Pt2PbO4 in P-1, crystal structure from r²SCAN, cell edges a, b, c in order of increasing length by PBEsol + Boltzmann transport with a constant mean free path (remark: the same calculation in r2SCAN missed its lab check; so anisotropic that a polycrystal's value can lie far from the mean) → apparent charge-carrier density from the modulus of the mean Hall constant at 295 K 2.71 ×10²² cm⁻³, Hall mobility at 295 K divided by the mean free path in nm 0.836 cm²/Vs
gas-phase InF2Cl fragmenting into InF2 and atomic chlorine by PBE0-D3(BJ)//ωB97X-D3(BJ) (remark: not checked against measurements) → bond dissociation energy D_0 3.52 eV
HfN in Fm-3m, interstitial F, most stable site, F next to 4 Hf and 4 N, F taken from F2 gas by RPBE on rescaled r2SCAN geometries (remark: not checked against measurements) → solution energy without ZPE correction 0.70 eV, solution energy including r2SCAN zero-point energy 0.78 eV
interstitial H near the interface of amorphous HfO2 on amorphous InGa3Zn2O8, 1.4 Å into the amorphous InGa3Zn2O8 from interface 1, bonded to 1 O at charge +1, bonded to 1 In + 1 Zn at charge -1, Fermi level at the VBM of amorphous InGa3Zn2O8, against H2 molecules by r2SCAN meta-GGA (remark: one site in one model; includes a wider rearrangement of the stack; not checked against measurements) → formation energy, charge state -1 2.98 eV
an adlayer of (CH3)3CN on Mo(110), 1.12 nm² cell by optB88-vdW//rev-vdW-DF2 (remark: not checked against measurements) → adlayer formation energy per adsorbate at 0.9 nm⁻², from CH4(g), NH3(g) and H2(g) 0.58 eV, adlayer formation energy per adsorbate at 1.8 nm⁻², from CH4(g), NH3(g) and H2(g) 0.56 eV, adlayer formation energy per adsorbate at 2.7 nm⁻², from CH4(g), NH3(g) and H2(g) 0.62 eV, adlayer formation energy per adsorbate at 3.6 nm⁻², from CH4(g), NH3(g) and H2(g) 0.69 eV
Al-terminated RuAl(100) with one Ru atom 4.3 Å below the surface replaced by P by BEEF-vdW on rescaled rev-vdW-DF2 geometries (remark: the same calculation in rev-vdW-DF2 missed its lab check on pure metals) → reaction energy of P-for-Ru substitution by PH3 gas, with 3/2 H2(g) and solid Ru as by-products 0.95 eV
4H-SiC in P63mc, Ni on C's site, 4H polytype, quasi-cubic (k) C site, charge +2, Ni relaxed off the site, like an interstitial beside a vacancy by GGA-PBEsol (remark: from a small supercell, whose images affect the defect strongly) → d(Ni–Si) for the 3rd closest Si neighboring Ni or its starting site 2.14 Å, Ni–Si stretching force constant for the 3rd nearest Si among the neighbors of Ni and of its initial site 9.2 eV/Å², nickel–silicon separation for the 4th closest Si in the combined coordination environment of Ni and its unrelaxed site 3.38 Å, Ni–Si bond-stretching force constant (4th closest Si atom among the neighbours of Ni and of its original site) -1.4 eV/Å²
gaseous GeF(NH2)2, name: diamidofluorogermanium by ωB97M-V//ωB97X-D3(BJ) → E(cation, optimized) − E(cation, neutral geometry) -1.56 eV, E(anion//anion) − E(anion//neutral) -0.76 eV
BCl* + H* → HCl* + B* on Rh(211) by harmonic transition-state theory on rev-vdW-DF2 (remark: this method missed its lab check on barriers; freeing the products takes more than this barrier; probably too high; only an estimate, as no saddle converged; a reactant or product has no intact minimum) → base-10 logarithm of the per-site forward rate constant in s⁻¹ at 200 °C and unit coverages 1.5, base-10 logarithm of the per-site forward rate constant in s⁻¹ at 300 °C and unit coverages 3.8, base-10 logarithm of the per-site forward rate constant in s⁻¹ at 400 °C and unit coverages 5.4
gaseous Zr(NH2)2(NMe2), name: diamido(dimethylamido)zirconium by CCSD(T)//ωB97X-D3(BJ) (remark: not checked against measurements) → vertical ionization potential 5.61 eV, adiabatic ionization energy 5.57 eV, adiabatic electron affinity (AEA) 0.31 eV, negative-ion vertical detachment energy 0.51 eV
As in place of one Ti atom 4.6 Å below the Si/Ti-terminated C54-TiSi2(131) surface, axes a < b < c by r2SCAN+rVV10 on rescaled rev-vdW-DF2 geometries (remark: the same calculation in rev-vdW-DF2 missed its lab check on pure metals) → reaction energy of As-for-Ti substitution by AsH3 gas, with 3/2 H2(g) and solid Ti as by-products 3.72 eV
the gas-phase dissociative ionization e⁻ + WO2(OH)(OtBu) → WO2(OH)⁺ + OtBu + 2 e⁻ by PBE0-D3(BJ)//ωB97X-D3(BJ) (remark: not checked against measurements) → reaction threshold energy from thermochemistry at 0 K 13.86 eV
RuSc2Si2 in C2/m, r2SCAN-relaxed structure, b < c < a by r2SCAN + Boltzmann transport with a constant mean free path (remark: this method missed its lab check; a component's sign depends on the scattering that is assumed; the bands' parts of the mean Hall coefficient nearly cancel, so unequal scattering could change even its sign; so anisotropic that a polycrystal's value can lie far from the mean) → 295 K ordinary Hall coeff. (low field, avg. over directions, − for electrons, + for holes) 1.65 ×10⁻¹⁰ m³/C
pre-reaction complex of the gas-phase protolysis TaF5 + (CH3)3CNH2 → Ta((CH3)3CNH)F4 + HF, total electron spin 0 by PW6B95-D3(BJ)//ωB97X-D3(BJ) (remark: not checked against measurements) → ΔH_298 with respect to the isolated reactants -142.4 kJ/mol
α-cristobalite SiO2(101) with 4.9 single silanols per nm², Cl atom (in Cl3H2HfO3Zr; bonded to Hf; accepting an H bond from O; one of 3 alike) of the adsorbed product of the step Zr-O-H* + HfCl4 → Zr-O-HfCl3* + HCl (earlier: ZrCl4 binds at O-H and loses Cl as HCl, then H2O replaces the grafted group's Cl with OH, releasing HCl (three times)), coverage 0.61 per nm² by HSE06 ΔSCF on r2SCAN+rVV10 geometries (remark: not checked against measurements; the product may have lower forms) → Cl 2p3/2 binding energy shift relative to Cl bonded to Hf in gas-phase HfCl4 -1.41 eV
amorphous Al2O3 with 7.2 OH per nm², etch step *Al + *OH + HF(g) + NH3(g) → *Al-F + H2O(g) + NH3(g) (HF turning OH into H2O, with NH3 as the proton's relay), 1.11 nm² cell by HSE06-D3(BJ)//r2SCAN+rVV10 (remark: not checked against measurements; one patch of a glass that a learned potential made; other bonds change too; the surface is metastable, as it has a lower form) → reaction energy from the separated reactants to the separated products, at the best site found -0.69 eV
aluminum and tungsten co-doped Hf0.5Zr0.5O2, monoclinic P21/c polymorph, 12.5% and 6.25% of cation sites respectively, zero stress, one Hf13Zr13Al4W2O64 special quasirandom structure (SQS) by DFT-LDA (remark: not checked against measurements) → ⟨ε_∞⟩ 5.12
gas-phase reaction MoOF4 + Si(OOH)(OSiH3)3 → Mo(OOSi(OSiH3)3)(OH)F4, second reactant: a molecular model of a hydroperoxide; surface modeled: silica by ωB97X-D3(BJ) (remark: another of the model's groups binds in the highest saddle, which may lie too low) → molar activation entropy from infinitely separated reactants along the singlet reaction path at 1 bar and 298 K -209.4 J/(mol K), ΔE_ZPE (singlet TS minus separated reactants) -4.4 kJ/mol
zinc sulfide (ZnS) in P63mc, (0001) ESF by r2SCAN meta-GGA (remark: not checked against measurements) → planar fault energy -19.6 mJ/m², unrelaxed fault energy -19.1 mJ/m²
one Ti atom on free-standing monolayer 1H-WSe2 with a vacancy of one W and all its six Se neighbours by r2SCAN+rVV10 (remark: not checked against measurements; may not be converged; the empty opening is metastable; leaving the opening costs more) → out-of-plane migration barrier through the layer from the landing site 0.11 eV
clean amorphous HfO2 surface, etch step CCl4(g) → CCl3 (near the surface, with no covalent bond to it) + Cl (on 1 Hf), where the CCl3 is held as a cation (CCl4 breaking its C-Cl bond), in-plane supercell area: 1.19 nm2 by rev-vdW-DF2//r2SCAN+rVV10 (remark: not checked against measurements; one patch of a glass that a learned potential made) → initial-state adsorption energy E_ads (negative values indicate binding) -0.73 eV, E(product) − E(separated reactants) -0.33 eV
free-standing (110) slab of monoclinic (P21/c) Hf0.5Zr0.5O2 with 8 cation layers, ordering: alternating Hf/Zr planes, surface substitution: O → 2 F, substitutions per face per cell: 2, cell area: 38 Å² by r2SCAN+rVV10 (remark: not checked against measurements) → average Bader charge on the cations of cation plane 1, counting from the surface of higher vacuum energy 2.70 e, average Bader charge on the cations of cation plane 2, counting from the surface of higher vacuum energy 2.68 e, average Bader charge on the cations of cation plane 3, counting from the surface of higher vacuum energy 2.67 e, average Bader charge on the cations of cation plane 4, counting from the surface of higher vacuum energy 2.66 e, average Bader charge on the cations of cation plane 5, counting from the surface of higher vacuum energy 2.66 e, average Bader charge on the cations of cation plane 6, counting from the surface of higher vacuum energy 2.67 e
dissociative electron attachment to gas-phase BH2(SiH3) yielding H⁻ and BH(SiH3) by PBE0-D3(BJ)//ωB97X-D3(BJ) (remark: not checked against measurements) → reaction threshold energy from thermochemistry at 0 K 3.56 eV
short-circuited Re/wz-GaN/Re heterostructure with all layers (0001)-oriented, 8 cation planes thick, hcp Re strained to fit the film, abrupt single-domain model by RPBE on r2SCAN+rVV10 geometries (remark: not checked against measurements; a band edge may be pinned at the Fermi level) → normal component of the electric field within the film (negative if directed against the polarisation) 4.9 MV/cm